Calculated properties

Formula  Symmetry  System  Theory  Tensile surface stress averaged over directions [N/m]
Al₅W(101̄0) surface  P6₃22  outermost layer a half layer of Al, subsurface WAl₃  r²SCAN  0.9
CuCd2GaTe4  I-42m  (001) surface, ending in half a plane of Cd over 2 Te  r2SCAN+rVV10  0.1
corundum-type V2O3  R-3c  (10-11) surface, ending in O over V, O and V  r²SCAN  -0.9
Rb₂CsSiF₇(110) surface  P4/mbm  outermost layer a half layer of Cs₂F₂, subsurface Rb  r²SCAN  0.2
Ga₅Mg₂(110) surface  I4/mmm  outermost layer Mg, subsurface 4 Ga  r²SCAN  1.5
La5Si3  I4/mcm  (101) surface, ending in half a plane of La over La and Si  r²SCAN  0.5
GaAu₂Mg(101̄2) surface  P6₃/mmc  outermost layer a half layer of Au, subsurface MgAu  r²SCAN  0.2
AgCu₇(201) surface  Cmmm  outermost layer AgCu7, subsurface AgCu7  r²SCAN  1.7
K₂SnCl₄·H₂O(011) surface  Pnma  outermost layer K, subsurface ClH  r²SCAN  0.1
Sr2NiReO6  I4/m  (101) surface, ending in half a plane of Ni over O  r²SCAN  -1.5
Ce₂N₂Se(011̄1) surface  P3̄m1  outermost layer N, subsurface Ce  r²SCAN  1.2
Al₆Rh₅(100) surface  Immm  outermost layer Al6Rh5, subsurface Al6Rh5  r²SCAN  2.1
FeUSi(001) surface  Pnma  outermost layer U, subsurface Si  r²SCAN  -0.3
Ca2Pt6B  Fm-3m  (110) surface, ending in 2 Pt over Ca2Pt2B  r²SCAN  1.2
CuSi₂P₃(010) surface  Imm2  outermost layer SiP, subsurface CuP  r²SCAN  2.9
GaNiYGe₂(131) surface  Cmmm  outermost layer NiGaGe₂, subsurface 2 Y  r²SCAN  0.1
Ca₅Si₃(101) surface  I4/mcm  outermost layer a half layer of Ca, subsurface Ca and Si  r²SCAN  0.6
Rh3Te2  Cmcm  (100) surface, ending in Rh3Te2 over Rh3Te2  r²SCAN  0.5
Fe8Al2Si  C2/m  (51-1) surface, ending in Fe8Al2Si over Fe8Al2Si  r²SCAN  1.9
Magnéli phase V₇O₁₃(103) surface  -  outermost layer 2 O, subsurface O, O and O  r²SCAN  1.6
Cu₃BiS₄(102) surface  I4̄2m  outermost layer S, subsurface BiCu₃S₂  r²SCAN  0.3
InNi₃(101̄0) surface  P6₃/mmc  outermost layer In, subsurface Ni  r²SCAN  2.0
AuPrSb₂(001) surface  P4/nmm  outermost layer a half layer of Sb, subsurface Pr  r2SCAN+rVV10  -0.3
half-Heusler RuTaSb(100) surface  -  outermost layer a half layer of Ru, subsurface TaSb  r²SCAN  1.9